DFT results

formula & system & method & remark & result \\
\hline
SiO2/Si(110) interface & Si atom (bonded to 1 H at 1.60 Å, 1 O at 1.61 Å and 2 Si at 2.34 to 2.38 Å; bonded to the added H; 1.0 Å into the Si from the interface) at interstitial H (charge +1; 1.3 Å into the Si from the interface) in a stack & HSE06 ΔSCF & atoms' shifts narrowly missed their lab check; one small model of the interface; the frozen core made Si's shifts 12% too large in test molecules & Si 2p core-level binding-energy shift ΔEB from the average peak position inside the pristine silicon 2.21 eV \\
N-incorporated SiO2 on the polar surfaces of 4H-SiC & Si atom (bonded to 3 O at 1.60 to 1.62 Å and 1 N at 1.86 Å; 2.4 Å from the defect's centre; 2.6 Å into the amorphous SiO2 from the interface at the Si face (0001) of 4H-SiC) at interstitial H (charge +1; 1.4 Å into the amorphous SiO2 from the interface at the Si face (0001) of 4H-SiC) in a stack & r²SCAN ΔSCF on HSE06 geometries & atoms' shifts narrowly missed their lab check; one small model of the interface; the frozen core made Si's shifts 12% too large in test molecules; includes this model's interface dipole & Si 2p XPS peak shift toward higher binding energy relative to the mean line inside defect-free 4H-SiC 3.37 eV \\